{"formula": "Cmc21 WP2(010) on R-3m AgScO2(01-12)", "xc": "r2SCAN+rVV10", "minimum atom–atom distance between film and substrate [angstrom]": 1.59, "dipole potential step across the interface [eV]": 1.40}
{"formula": "largely disordered Y3Rh/amorphous HfO2, with 2 O/nm² at the interface", "xc": "r2SCAN", "remark": "a learned potential made the glass", "vacuum WF of the gate electrode with the dielectric removed [eV]": 3.012, "unrelaxed work of adhesion [J/m^2]": 3.746}
{"formula": "C in the Al matrix (T = 850 K)", "xc": "r2SCAN", "ΔG_seg at grain boundaries [eV]": -0.461, "strongest segregation energy [eV]": -0.771, "volume change per dissolved impurity atom [Å^3]": 6.555}
{"formula": "TiO2", "sg": "#136", "xc": "dielectric-dependent hybrid r2SCAN", "theoretical bandgap energy [eV]": 3.43, "measured": "band gap 3.0 eV (rutile, direct)"}
{"formula": "Ir (001) on a ZrO2-ended BaZrO3 (001) (cubic perovskite structure) substrate", "xc": "r2SCAN+rVV10", "metal–substrate distance [angstrom]": 2.15}
{"formula": "tetragonal La2O2Te (103) with a tetragonal CuInSe2 (101) overlayer", "xc": "r2SCAN+rVV10", "work per unit area to separate the interface into two free surfaces [J/m^2]": 0.57, "minimum atom–atom distance between film and substrate [angstrom]": 2.14, "dipole potential step across the interface [eV]": 1.10}
{"formula": "rhombohedral B (10-11) on orthorhombic Ca2Ge (100)", "xc": "r2SCAN+rVV10 with HSE06 band edges", "valence band offset of B with respect to Ca2Ge [eV]": -0.77, "conduction band offset of B with respect to Ca2Ge [eV]": 0.58}
{"formula": "C2/m CuAl(001) on P-4m2 InGaP2(100) [zincblende (110)]", "xc": "r2SCAN+rVV10", "remark": "this method failed a lab check: work of separation", "work per unit area to separate the interface into two free surfaces [J/m^2]": 1.95}
{"formula": "TaIr3 on 3C-SiC(001)", "xc": "r2SCAN", "energy per unit interface area [J/m^2]": 1.89}
{"formula": "trigonal ThCu2P2 (10-11) with a rhombohedral RbLaSe2 (11-20) overlayer", "xc": "r2SCAN+rVV10", "work per unit area to separate the interface into two free surfaces [J/m^2]": 0.82, "minimum atom–atom distance between film and substrate [angstrom]": 2.54, "dipole potential step across the interface [eV]": -0.88}
{"formula": "monoclinic TaTe2 (20-1) with a monoclinic TaS3 (10-1) overlayer", "xc": "r2SCAN+rVV10", "work per unit area to separate the interface into two free surfaces [J/m^2]": 0.32, "minimum atom–atom distance between film and substrate [angstrom]": 3.23, "V_CPD [eV]": -0.06}
{"formula": "Nb3Ir/amorphous SiO2", "xc": "r2SCAN with HSE06 band edges", "remark": "a learned potential made the glass; doubtful", "E_F − E_v at the interface [eV]": 5.195}
{"formula": "Hf2Cu on top of H-terminated diamond (111)", "xc": "r2SCAN", "energy per unit interface area [J/m^2]": 0.81}
{"formula": "crystalline Pt3W/amorphous Al2O3, with 4.5 O/nm² at the interface", "xc": "r2SCAN", "remark": "a learned potential made the glass; this method failed its lab check", "gate electrode EWF [eV]": 6.090}
{"formula": "orthorhombic LaGaO3 (100) with an orthorhombic ZrGe2 (001) overlayer", "xc": "r2SCAN+rVV10", "remark": "this method failed a lab check: work of separation", "work per unit area to separate the interface into two free surfaces [J/m^2]": 1.35}
{"formula": "InGaAs2–amorphous B0.5Si0.5O0.39N0.91 interface", "xc": "r2SCAN", "remark": "a learned potential made the glass; this method failed its lab check", "density of the dielectric [g/cc]": 2.264, "ε_inf (insulator)": 2.944}
{"formula": "SnSe (010) (Cmcm) with a C15 NdMg2 (100) overlayer", "xc": "r2SCAN+rVV10 with HSE06 band edges", "remark": "this method failed a lab check: a barrier's change between two metals on one substrate; 4f levels left out", "E_c − E_F at the interface [eV]": -0.14, "E_F − E_v at the interface [eV]": 0.63}
{"formula": "Co (0001) on a TiO2 (101) (anatase structure) substrate", "xc": "r2SCAN+rVV10", "remark": "this method failed a lab check: a work of adhesion's change between two substrates", "reversible work per unit area to separate the interface into two free surfaces [J/m^2]": 1.11, "adhesion work (no more than twice the surface energy of the metal) [J/m^2]": 1.11, "contact angle [°]": 124}
{"formula": "Ca (111) on a PbF2 (111) (fluorite structure) substrate", "xc": "r2SCAN+rVV10", "remark": "the interface didn't stay intact; this method failed its lab check", "reversible work per unit area to separate the interface into two free surfaces [J/m^2]": 5.18, "adhesion work (no more than twice the surface energy of the metal) [J/m^2]": 1.12, "contact angle [°]": 0}
{"formula": "interface of In0.25Al0.75As0.625Sb0.375 with AlSb0.75As0.25 on AlSb0.75As0.25(110)", "xc": "HSE06 with spin–orbit coupling", "conduction band offset of AlSb0.75As0.25 with respect to In0.25Al0.75As0.625Sb0.375 [eV]": 0.265, "valence band offset of In0.25Al0.75As0.625Sb0.375 with respect to AlSb0.75As0.25 [eV]": -0.034, "theoretical band gap of In0.25Al0.75As0.625Sb0.375 [eV]": 1.247, "theoretical band gap of AlSb0.75As0.25 [eV]": 1.478}
{"formula": "Sb (0001) on a Pd2Si (11−21) (Fe2P structure) substrate", "xc": "r2SCAN+rVV10", "reversible work per unit area to separate the interface into two free surfaces [J/m^2]": 1.09, "contact angle [°]": 0, "metal–substrate distance [angstrom]": 2.27}
{"formula": "Re (0001) on a Mo2N (101) (anti-anatase structure) substrate", "xc": "r2SCAN+rVV10", "reversible work per unit area to separate the interface into two free surfaces [J/m^2]": 4.38, "adhesion work (no more than twice the surface energy of the metal) [J/m^2]": 4.38, "contact angle [°]": 68, "metal–substrate distance [angstrom]": 1.03}
{"formula": "Fm-3m PbSe(110) on Cmcm Ta3N5(001)", "xc": "r2SCAN+rVV10", "work per unit area to separate the interface into two free surfaces [J/m^2]": 1.01, "minimum atom–atom distance between film and substrate [angstrom]": 2.39, "dipole potential step across the interface [eV]": 0.10}
{"formula": "OsB2 on top of α-Ga2O3 (11-20)", "xc": "r2SCAN", "energy per unit interface area [J/m^2]": 2.03}
{"formula": "amorphous Y0.8Al0.2O1.5 on Si", "xc": "r2SCAN", "remark": "a learned potential made the glass; this method failed its lab check", "density of the dielectric [g/cc]": 4.629, "ε_inf (insulator)": 3.567}
{"formula": "NiTl/amorphous ZrO2", "xc": "r2SCAN with HSE06 band edges", "remark": "a learned potential made the glass; doubtful", "E_F − E_v at the interface [eV]": 3.975}
{"formula": "interface of BaZrO3 with Pb0.5Ba0.5HfO3 on SrZr0.5Hf0.5O3(001)", "xc": "a dielectric-dependent hybrid with spin–orbit coupling", "valence band offset of BaZrO3 with respect to Pb0.5Ba0.5HfO3 [eV]": -0.847, "theoretical band gap of BaZrO3 [eV]": 5.293, "theoretical band gap of Pb0.5Ba0.5HfO3 [eV]": 4.372}
{"formula": "interface of Cd0.1875Zn0.8125Se with Ge on Ge(110)", "xc": "HSE06 with spin–orbit coupling", "valence band offset of Cd0.1875Zn0.8125Se with respect to Ge [eV]": -1.432, "theoretical band gap of Cd0.1875Zn0.8125Se [eV]": 2.072, "theoretical band gap of Ge [eV]": 0.716}
{"formula": "Pm-3m FeCo(110) on P63/mmc YSF(0001)", "xc": "r2SCAN+rVV10", "remark": "this method failed a lab check: work of separation", "work per unit area to separate the interface into two free surfaces [J/m^2]": 0.69}
{"formula": "chalcopyrite CuInTe2 (001) with a tetragonal PrOCl (001) overlayer", "xc": "r2SCAN+rVV10", "work per unit area to separate the interface into two free surfaces [J/m^2]": 0.18, "minimum atom–atom distance between film and substrate [angstrom]": 3.47, "dipole potential step across the interface [eV]": -0.20}
{"formula": "bilayer HfSe3", "xc": "r2SCAN+rVV10", "out-of-plane interlayer force constant per unit area [GPa/nm]": 58.7, "interlayer shear stiffness [GPa/nm]": 16.0, "interlayer gap between outermost atomic planes [angstrom]": 3.198}
{"formula": "Os3Sb/amorphous HfO2", "xc": "r2SCAN", "remark": "a learned potential made the glass; this method failed a lab check: effective work function on HfO₂", "gate electrode EWF [eV]": 4.833}